DFT results

Compound, Symmetry, Case, Method, Remark, Result
IrSi, Pm-3m, -, WC, -, mean density of states in a window of roughly ±0.2 eV centred on EF 1.152 states/eV per atom; mean Fermi velocity ⟨vF⟩ 3.242 10⁵ m/s
C54 RuAl2, -, (001) in-plane biaxial strain of -1%, r2SCAN, -, longest Ru bond length in the first coordination shell 2.691 Å; (001) out-of-plane strain 0.487 %
In5GaP4Sb2, Pmm2, -, SCAN, doubtful: it includes the strain energy of another functional's geometry, formation energy -0.25 eV per atom
CdSnSTe, P21/m, -, PET-OMAD-S (machine-learned potential), -, formation energy -0.37 eV per atom